SnBaS<sub>2</sub> in R-3m, rhombohedral / r2SCAN meta-GGA (remark: doubtful) / hole effective mass (harmonic mean over directions): 0.576 m_0
Sn<sub>2</sub>Ni<sub>2</sub>ZrHf in R3m, rhombohedral, +1% uniaxial strain along [0001] / GGA-PBE / hole effective mass (harmonic mean over directions): 0.591 m_0 / E<sub>strain</sub>: 1.143 meV/atom / uniaxial stress (+ tensile, − compressive): 1.751 GPa
brookite (titanium(IV) oxide), -0.5% biaxial strain in the (001) plane / GFN1-xTB (tight binding) / hole effective mass (harmonic mean over directions): 2.468 m_0 / E<sub>strain</sub>: 0.407 meV/atom / mean in-plane normal stress in the tension-positive convention: -1.374 GPa [experimental value: unstrained TiO2 (anatase, I41/amd): hole mass = 0.8 m_e]
AlGa<sub>2</sub>B<sub>2</sub>N<sub>5</sub> in Imm2, orthorhombic / DFT-LDA (remark: doubtful) / hole effective mass (harmonic mean over directions): 0.823 m_0
PtHfS<sub>4</sub> in P2/m, monoclinic, -1.5% uniaxial strain along [001] / PBE+D3(BJ) / hole effective mass (harmonic mean over directions): 0.553 m_0 / E<sub>strain</sub>: 1.356 meV/atom / uniaxial stress (+ tensile, − compressive): -1.405 GPa
YbMg<sub>2</sub>SbBi in P3m1, trigonal, -2.25% uniaxial strain along [0001] / SCAN (remark: 4f levels left out) / hole effective mass (harmonic mean over directions): 0.189 m_0 / E<sub>strain</sub>: 2.739 meV/atom / uniaxial stress (+ tensile, − compressive): -1.435 GPa
GaAl6BAs8 in P-42m / GGA-PBE / hole effective mass (harmonic mean over directions): 0.198 m_0
germanium monophosphide, two-dimensional crystal, -2.4% biaxial strain in its plane / GLLB-SC (remark: doubtful) / hole effective mass (harmonic mean over directions): 0.328 m_0
Al<sub>5</sub>GaP<sub>3</sub>As<sub>3</sub> in P3m1, trigonal, +2% biaxial strain in the (0001) plane / DFT-LDA / hole effective mass (harmonic mean over directions): 0.267 m_0 / E<sub>strain</sub>: 9.204 meV/atom / mean in-plane normal stress in the tension-positive convention: 3.395 GPa
VAlSr<sub>2</sub>O<sub>6</sub> in Fm-3m, cubic / GGA-PBEsol / hole effective mass (harmonic mean over directions): 1.055 m_0
ZrSi<sub>2</sub>O<sub>6</sub> in C222, orthorhombic, on the lattice of GeSi2O6 / GLLB-SC / hole effective mass (harmonic mean over directions): 2.592 m_0
HfCa<sub>2</sub>O<sub>4</sub> in Pbam, orthorhombic / SCAN / hole effective mass (harmonic mean over directions): 1.515 m_0
AlInO<sub>3</sub> in R32, rhombohedral / mBJ (remark: doubtful) / hole effective mass (harmonic mean over directions): 1.553 m_0
ScAlO3 in R32, -2.4% uniaxial strain along [0001] / optB88-vdW / hole effective mass (harmonic mean over directions): 1.162 m_0
SnGeC<sub>2</sub> in Cm, monoclinic, +1% biaxial strain in the (001) plane, other dimensions held / GGA-PBEsol / hole effective mass (harmonic mean over directions): 0.367 m_0 / E<sub>strain</sub>: 3.280 meV/atom / mean in-plane normal stress in the tension-positive convention: 4.033 GPa
Sr<sub>2</sub>OI<sub>2</sub> in Cmmm, orthorhombic / GGA-PBE (remark: doubtful) / hole effective mass (harmonic mean over directions): 0.570 m_0
Cd<sub>5</sub>S<sub>2</sub>Se<sub>2</sub>Te in Imm2, orthorhombic / GGA-PBEsol (remark: doubtful: the gap is so narrow that the bands may be inverted) / hole effective mass (harmonic mean over directions): 0.139 m_0
SrMgS2 in P4/mmm / AM05 / hole effective mass (harmonic mean over directions): 0.446 m_0 / G<sub>VRH</sub>: 38.14 GPa / isotropic Young's modulus in the Voigt–Reuss–Hill (VRH) scheme: 94.03 GPa / C<sub>11</sub>: 107.2 GPa / C<sub>12</sub>: 44.12 GPa
Mg<sub>4</sub>SeTe<sub>3</sub> in P-4m2, tetragonal / GGA-PBEsol / hole effective mass (harmonic mean over directions): 0.445 m_0 / G<sub>VRH</sub>: 12.26 GPa / isotropic Young's modulus in the Voigt–Reuss–Hill (VRH) scheme: 33.28 GPa / C<sub>11</sub>: 59.68 GPa / C<sub>12</sub>: 24.33 GPa
SnCdS<sub>2</sub> in R3m, rhombohedral, +0.75% uniaxial strain along [1-100] / r²SCAN+rVV10 / hole effective mass (harmonic mean over directions): 0.506 m_0 / E<sub>strain</sub>: 0.112 meV/atom / uniaxial stress (+ tensile, − compressive): 0.248 GPa
Al3As2Sb in I-4m2 / DFT-LDA / hole effective mass (harmonic mean over directions): 0.215 m_0 / G<sub>VRH</sub>: 38.45 GPa / isotropic Young's modulus in the Voigt–Reuss–Hill (VRH) scheme: 96.90 GPa / C<sub>11</sub>: 126.6 GPa / C<sub>12</sub>: 26.54 GPa
lanthanum lutetium oxide in P3m1, trigonal / RPBE / hole effective mass (harmonic mean over directions): 1.157 m_0
AlGaN<sub>2</sub> in P3m1, trigonal / r²SCAN+D3(BJ) / hole effective mass (harmonic mean over directions): 0.633 m_0
NbLaBa<sub>2</sub>O<sub>6</sub> in C2/m, monoclinic / GGA-PBEsol (remark: doubtful) / hole effective mass (harmonic mean over directions): 3.247 m_0
SnZrHf<sub>2</sub>Se<sub>8</sub> in I-42m, tetragonal / optB88-vdW / hole effective mass (harmonic mean over directions): 0.453 m_0
LiBiHf2O6 in I-42m, at 8 GPa / GGA-PBE (remark: doubtful) / hole effective mass (harmonic mean over directions): 1.336 m_0
Cu<sub>5</sub>AgI<sub>6</sub> in Pm, monoclinic, +1.5% uniaxial strain along [010], other dimensions held / GFN1-xTB (tight binding) / hole effective mass (harmonic mean over directions): 0.877 m_0 / E<sub>strain</sub>: 1.606 meV/atom / uniaxial stress (+ tensile, − compressive): 1.111 GPa
Ti<sub>2</sub>ZrPb<sub>3</sub>O<sub>9</sub> in P4mm, tetragonal, +1.2% biaxial strain in the (100) plane / GGA-PBE (remark: doubtful) / hole effective mass (harmonic mean over directions): 0.665 m_0
Zn<sub>2</sub>CdS<sub>2</sub>Se in Imm2, orthorhombic, on the lattice of MgZn2S2Se / GGA-PBEsol / hole effective mass (harmonic mean over directions): 0.316 m_0
hematite (diiron trioxide) / r2SCAN meta-GGA (remark: doubtful: the run may have ended in a false, metastable or unconverged electronic or spin state) / hole effective mass (harmonic mean over directions): 1.555 m_0 / maximum site-projected spin moment: 4.000 μB [experimental value: ordered moment = 4.9 μB (α, for Fe)]
lithium aluminium oxide in P4<sub>1</sub>2<sub>1</sub>2, tetragonal, +1% biaxial strain in the (001) plane, other dimensions held / GGA-PBE / hole effective mass (harmonic mean over directions): 2.485 m_0
karrooite (magnesium dititanate), +2% biaxial strain in the (100) plane / GGA-PBE (remark: doubtful) / hole effective mass (harmonic mean over directions): 1.827 m_0